Computed values

When the (101̄0) facet of SrZnO₂ in P3₁21 (16.3 Å thick film) is calculated with DFT (r2SCAN), the VBM depth below vacuum is 4.41 eV.